DFT results

1. surface pair a-Si3N4 (NH2 at 4.3 nm⁻², NH at 4.3 nm⁻²) versus a-SiO2 (OH at 4.1 nm⁻²), initial uptake of tricarbonyl(trimethylenemethane)ruthenium after the inhibitor acetylacetone (enol) (100 Pa; a layer with a one-molecule gap in each cell wherever it stays), precursor at 10 Pa: transition-state theory on r2SCAN+rVV10 (no better than guessing on published processes) (remark: this method missed its lab check on sticking probabilities; first steps on ideal surfaces, not a film's selectivity; one patch of a glass that a learned potential made; the limits are for a further step that takes 1 s or no time; the reference surface relaxed to a lower form; the slab has a lower form; this approach missed its lab check on selectivity) log₁₀ of uptake rate on Si3N4 over SiO2 (lower limit, 150 °C) -6.2, log₁₀ of uptake rate on Si3N4 over SiO2 (lower limit, 250 °C) -6.6, log₁₀ of uptake rate on Si3N4 over SiO2 (lower limit, 350 °C) -5.3, upper-bound log10 uptake-rate ratio Si3N4/SiO2 at 150 °C -2.2, upper-bound log10 uptake-rate ratio Si3N4/SiO2 at 250 °C 0.0, upper-bound log10 uptake-rate ratio Si3N4/SiO2 at 350 °C 2.2